alumina (Al<sub>2</sub>O<sub>3</sub>) (R-3, no. 148) was studied in HSE06@PBE, where its calculated width of the largest electronic gap close to E<sub>F</sub> equals 7.481 eV and its calculated gap between the highest occupied and lowest unoccupied levels equals 7.481 eV. Measurements on Al2O3 (α (corundum), R-3c) find a band gap of 9.0 eV (approximate value).
Within PBEsol, Ge5 N8 Si1 (I-4, no. 82) is found to have a calculated width of the largest electronic gap close to E<sub>F</sub> of 2.234 eV and a calculated gap between the highest occupied and lowest unoccupied levels of 2.234 eV.
Cu2 Ga1 In1 O4 (P-3m1, no. 164) was studied in HSE06, where its calculated width of the largest electronic gap close to E<sub>F</sub> equals 1.748 eV and its calculated gap between the highest occupied and lowest unoccupied levels equals 1.748 eV.
A neutral vacant sulfur site (site 3 of 3) in a sheet of Pt2 S3 Se3 Sn1 (27-atom cell) was studied in PBEsol, where its calculated width of the largest electronic gap close to E<sub>F</sub> equals 0.459 eV and its calculated gap between the highest occupied and lowest unoccupied levels equals 0.400 eV.